First-principles data

Calculations on Ni4Sn2Y in I4/mcm with r2SCAN yield a N_4d(E_F) of Y in states/(eV·Y atom) of 0.72, a N_3d(E_F) of Ni in states/(eV·Ni atom) of 0.56, a N_5s(E_F) of Sn in states/(eV·Sn atom) of 0.039 and a N_5p(E_F) of Sn in states/(eV·Sn atom) of 0.34.
With r2SCAN, we obtain for Mg6Pd2Pt in P-3m1 a N_4d(E_F) of Pd in states/(eV·Pd atom) of 0.15 and a N_5d(E_F) of Pt in states/(eV·Pt atom) of 0.20.
Calculations on O4Sc2Y in Cmcm with r2SCAN yield a N_4d(E_F) of Y in states/(eV·Y atom) of 0.26, a N_3d(E_F) of Sc in states/(eV·Sc atom) of 0.32 and a N_2p(E_F) of O in states/(eV·O atom) of 0.021.
Calculations on Ta5VW4 in P4/mmm with r2SCAN yield a N_5d(E_F) of Ta in states/(eV·Ta atom) of 0.62, a N_3d(E_F) of V in states/(eV·V atom) of 1.25 and a N_5d(E_F) of W in states/(eV·W atom) of 0.74.
Calculations on MgSb2Sc6 in P-62m with r2SCAN yield a N_3d(E_F) of Sc in states/(eV·Sc atom) of 0.97, a N_5s(E_F) of Sb in states/(eV·Sb atom) of 0.003 and a N_5p(E_F) of Sb in states/(eV·Sb atom) of 0.035.
Calculations on Ga3Sn in Fm-3m with r2SCAN yield a N_4s(E_F) of Ga in states/(eV·Ga atom) of 0.11, a N_4p(E_F) of Ga in states/(eV·Ga atom) of 0.35, a N_5s(E_F) of Sn in states/(eV·Sn atom) of 0.10 and a N_5p(E_F) of Sn in states/(eV·Sn atom) of 0.31.
With r2SCAN, we obtain for SnTaSe2 in C2 a N_5s(E_F) of Sn in states/(eV·Sn atom) of 0.073, a N_5p(E_F) of Sn in states/(eV·Sn atom) of 0.38, a N_5d(E_F) of Ta in states/(eV·Ta atom) of 0.62 and a N_4p(E_F) of Se in states/(eV·Se atom) of 0.13.
With r2SCAN, we obtain for AgCa2NZn in P2_1/m a N_3d(E_F) of Ca in states/(eV·Ca atom) of 0.27, a N_4d(E_F) of Ag in states/(eV·Ag atom) of 0.016, a N_3d(E_F) of Zn in states/(eV·Zn atom) of 0.006 and a N_2p(E_F) of N in states/(eV·N atom) of 0.15.
With r2SCAN, we obtain for CaPtInGa in C2/m a N_3d(E_F) of Ca in states/(eV·Ca atom) of 0.30, a N_5d(E_F) of Pt in states/(eV·Pt atom) of 0.19, a N_5s(E_F) of In in states/(eV·In atom) of 0.054, a N_5p(E_F) of In in states/(eV·In atom) of 0.41, a N_4s(E_F) of Ga in states/(eV·Ga atom) of 0.049 and a N_4p(E_F) of Ga in states/(eV·Ga atom) of 0.42.
With r2SCAN, we obtain for CaCu9Zn2 in I4_1/amd a N_3d(E_F) of Ca in states/(eV·Ca atom) of 0.36, a N_3d(E_F) of Cu in states/(eV·Cu atom) of 0.084 and a N_3d(E_F) of Zn in states/(eV·Zn atom) of 0.007.
Calculations on Al2Fe2IrPtTi2 in P-4m2 with r2SCAN yield a N_3d(E_F) of Ti in states/(eV·Ti atom) of 0.21, a N_3d(E_F) of Fe in states/(eV·Fe atom) of 0.38, a N_5d(E_F) of Ir in states/(eV·Ir atom) of 0.13, a N_5d(E_F) of Pt in states/(eV·Pt atom) of 0.11 and a N_3p(E_F) of Al in states/(eV·Al atom) of 0.10.
Calculations on SrCuAu4Ga2 in R-3m with r2SCAN yield a N_4d(E_F) of Sr in states/(eV·Sr atom) of 0.38, a N_3d(E_F) of Cu in states/(eV·Cu atom) of 0.097, a N_5d(E_F) of Au in states/(eV·Au atom) of 0.096, a N_4s(E_F) of Ga in states/(eV·Ga atom) of 0.11 and a N_4p(E_F) of Ga in states/(eV·Ga atom) of 0.50.
With r²SCAN+rVV10, we obtain for BiCuSbSr in P4/nmm a N_4d(E_F) of Sr in states/(eV·Sr atom) of 0.34, a N_3d(E_F) of Cu in states/(eV·Cu atom) of 0.18, a N_6s(E_F) of Bi in states/(eV·Bi atom) of 0.030, a N_6p(E_F) of Bi in states/(eV·Bi atom) of 0.51, a N_5s(E_F) of Sb in states/(eV·Sb atom) of 0.012 and a N_5p(E_F) of Sb in states/(eV·Sb atom) of 0.62.
Calculations on CrPd6Ti in P4/mmm with r2SCAN yield a N_3d(E_F) of Ti in states/(eV·Ti atom) of 0.99, a N_3d(E_F) of Cr in states/(eV·Cr atom) of 1.40 and a N_4d(E_F) of Pd in states/(eV·Pd atom) of 0.63.
With r2SCAN, we obtain for Mn2Ni4Zn3 in P-3m1 a N_3d(E_F) of Mn in states/(eV·Mn atom) of 0.25, a N_3d(E_F) of Ni in states/(eV·Ni atom) of 0.42 and a N_3d(E_F) of Zn in states/(eV·Zn atom) of 0.008.
With r2SCAN, we obtain for CuAuZn5 in Imma a N_3d(E_F) of Cu in states/(eV·Cu atom) of 0.052, a N_5d(E_F) of Au in states/(eV·Au atom) of 0.042 and a N_3d(E_F) of Zn in states/(eV·Zn atom) of 0.005.
With r²SCAN+rVV10, we obtain for BiCdNa in P6_3mc a N_4d(E_F) of Cd in states/(eV·Cd atom) of 0.001, a N_6s(E_F) of Bi in states/(eV·Bi atom) of 0.001 and a N_6p(E_F) of Bi in states/(eV·Bi atom) of 0.032.
With r2SCAN, we obtain for AlPdPtY in P-6m2 a N_4d(E_F) of Y in states/(eV·Y atom) of 0.64, a N_4d(E_F) of Pd in states/(eV·Pd atom) of 0.13, a N_5d(E_F) of Pt in states/(eV·Pt atom) of 0.16 and a N_3p(E_F) of Al in states/(eV·Al atom) of 0.66.
With r²SCAN+rVV10, we obtain for Au4Bi2Sr3 in C2/m a N_4d(E_F) of Sr in states/(eV·Sr atom) of 0.22, a N_5d(E_F) of Au in states/(eV·Au atom) of 0.089, a N_6s(E_F) of Bi in states/(eV·Bi atom) of 0.012 and a N_6p(E_F) of Bi in states/(eV·Bi atom) of 0.47.
Calculations on La5PtTe4 in I4/mmm with r²SCAN+rVV10 yield a N_5d(E_F) of La in states/(eV·La atom) of 1.11, a N_4f(E_F) of La in states/(eV·La atom) of 0.13, a N_5d(E_F) of Pt in states/(eV·Pt atom) of 0.18, a N_5s(E_F) of Te in states/(eV·Te atom) of 0.002 and a N_5p(E_F) of Te in states/(eV·Te atom) of 0.056.
With r2SCAN, we obtain for STi in P-6m2 a N_3d(E_F) of Ti in states/(eV·Ti atom) of 0.28 and a N_3p(E_F) of S in states/(eV·S atom) of 0.004.
Calculations on B4NiRh4Y2 in Fmmm with r2SCAN yield a N_4d(E_F) of Y in states/(eV·Y atom) of 0.69, a N_3d(E_F) of Ni in states/(eV·Ni atom) of 0.51, a N_4d(E_F) of Rh in states/(eV·Rh atom) of 0.25 and a N_2p(E_F) of B in states/(eV·B atom) of 0.17.
With r2SCAN, we obtain for Cu6Si2Y in P4/mmm a N_4d(E_F) of Y in states/(eV·Y atom) of 0.67, a N_3d(E_F) of Cu in states/(eV·Cu atom) of 0.11 and a N_3p(E_F) of Si in states/(eV·Si atom) of 0.26.
Calculations on PbPdSm in P-62m with r2SCAN yield a N_5d(E_F) of Sm in states/(eV·Sm atom) of 0.50, a N_4d(E_F) of Pd in states/(eV·Pd atom) of 0.14, a N_6s(E_F) of Pb in states/(eV·Pb atom) of 0.032 and a N_6p(E_F) of Pb in states/(eV·Pb atom) of 0.33.